Calculated properties

1. AlW6SiC4 [#187]: LDA average DOS within approximately ±0.4 eV of the Fermi level 0.614 states/eV per atom
2. TaTiSi4 [#11]: PBE average DOS within approximately ±0.4 eV of the Fermi level 0.414 states/eV per atom
3. Si5C7 [Cm], -0.5% biaxial strain in the (010) plane: PBEsol average DOS within approximately ±0.4 eV of the Fermi level 0.094 states/eV per atom, strain-induced change in total energy 0.698 meV per atom, mean biaxial stress (tension positive) -2.244 GPa
4. PbSiGe2 [#115]: PBEsol average DOS within approximately ±0.4 eV of the Fermi level 0.138 states/eV per atom
5. Ga2Pd2TaSc [#26]: r2SCAN+rVV10 average DOS within approximately ±0.4 eV of the Fermi level 0.629 states/eV per atom
6. VNbTiN3 [#5]: PBE average DOS within approximately ±0.4 eV of the Fermi level 0.561 states/eV per atom, spin polarization near the Fermi level 10.89 %, largest local spin magnetic moment μ_spin 0.672 μ_B
7. Mg17La2 [#166]: optB88-vdW average DOS within approximately ±0.4 eV of the Fermi level 0.493 states/eV per atom
8. FeTi4S8 [#216]: WC average DOS within approximately ±0.4 eV of the Fermi level 0.645 states/eV per atom, spin polarization near the Fermi level -44.66 %, largest local spin magnetic moment μ_spin 2.917 μ_B
9. NbW4MoC6 [P-6m2], -3% biaxial strain in the (0001) plane: PBE average DOS within approximately ±0.4 eV of the Fermi level 0.246 states/eV per atom
10. Co7Mo3Ti3 [#160]: LDA average DOS within approximately ±0.4 eV of the Fermi level 1.384 states/eV per atom
11. NiMn3La4Si4 [#25]: PBEsol average DOS within approximately ±0.4 eV of the Fermi level 0.927 states/eV per atom, spin polarization near the Fermi level -31.78 %, largest local spin magnetic moment μ_spin 1.656 μ_B
12. Ru9MoNb2 [#123], under an applied pressure of 4 GPa: PBE average DOS within approximately ±0.4 eV of the Fermi level 1.042 states/eV per atom
13. WMoTe4 [P21/m], +4.5% shear strain between [010] and [001]: PBE+D3(BJ) average DOS within approximately ±0.4 eV of the Fermi level 0.339 states/eV per atom, strain-induced change in total energy 6.456 meV per atom, stress in shear 1.836 GPa
14. Al2Ta3Ti3C4 [#156], (10-10) biaxial strain, ε∥ = +1%, ε⊥ = 0: PBEsol average DOS within approximately ±0.4 eV of the Fermi level 0.314 states/eV per atom, strain-induced change in total energy 4.003 meV per atom, mean biaxial stress (tension positive) 4.704 GPa
15. NbTaC2 [#166]: PBE average DOS within approximately ±0.4 eV of the Fermi level 0.334 states/eV per atom, energy relative to the P3m1 ordering -1.511 meV per atom
16. Zn2Ti [#227], Fd-3m input geometry: PBE average DOS within approximately ±0.4 eV of the Fermi level 0.678 states/eV per atom, spin polarization near the Fermi level -12.81 %, largest local spin magnetic moment μ_spin 0.689 μ_B
17. C5Si7 [#156], under an applied pressure of 4.5 GPa: PBE+D3(BJ) (remark: doubtful: the k-mesh, or the interpolation on it, may be too coarse) average DOS within approximately ±0.4 eV of the Fermi level 0.208 states/eV per atom
18. Nb4CN3 [Cm]: BLYP average DOS within approximately ±0.4 eV of the Fermi level 0.340 states/eV per atom
19. Ta4CN [#147]: PBE average DOS within approximately ±0.4 eV of the Fermi level 0.323 states/eV per atom
20. MoWS4 [#6]: optB88-vdW average DOS within approximately ±0.4 eV of the Fermi level 0.318 states/eV per atom
21. Ta5NbN6 [R3], at 12 GPa: WC average DOS within approximately ±0.4 eV of the Fermi level 0.244 states/eV per atom
22. MoWN2 [#164]: LDA average DOS within approximately ±0.4 eV of the Fermi level 0.365 states/eV per atom, total energy minus that of the P3m1 configuration in which 12% of pairs are unlike 0.509 meV per atom
23. NbTaN2 [#43]: LDA average DOS within approximately ±0.4 eV of the Fermi level 0.099 states/eV per atom
24. AgAuNi2 [#12], FM: r2SCAN+rVV10 average DOS within approximately ±0.4 eV of the Fermi level 0.904 states/eV per atom, spin polarization near the Fermi level -65.14 %, largest local spin magnetic moment μ_spin 0.708 μ_B
25. IrRu2TaO8 [#44], under an applied pressure of 10 GPa: r2SCAN average DOS within approximately ±0.4 eV of the Fermi level 0.443 states/eV per atom
26. divanadium hydride [#141], (001) biaxial strain, ε∥ = -3%, ε⊥ = 0: PBE average DOS within approximately ±0.4 eV of the Fermi level 0.662 states/eV per atom
27. TiCrAlC [P3m1]: PBEsol average DOS within approximately ±0.4 eV of the Fermi level 0.621 states/eV per atom
28. NbTi3O8 [P2/m], +1.5% shear strain between [010] and [001]: RPBE (remark: doubtful) average DOS within approximately ±0.4 eV of the Fermi level 0.343 states/eV per atom
29. TaNb2N3 [C2/m], at 10 GPa: PBEsol average DOS within approximately ±0.4 eV of the Fermi level 0.401 states/eV per atom
30. VSnTe4 [P3m1], spins alternating (10-10) planes: LDA average DOS within approximately ±0.4 eV of the Fermi level 0.831 states/eV per atom, largest local spin magnetic moment μ_spin 1.613 μ_B
31. PbSi3C2Ge2 [#156]: PBE average DOS within approximately ±0.4 eV of the Fermi level 0.245 states/eV per atom
32. Ti2MnO4 [#227]: LDA average DOS within approximately ±0.4 eV of the Fermi level 0.590 states/eV per atom, spin polarization near the Fermi level -28.64 %, largest local spin magnetic moment μ_spin 4.042 μ_B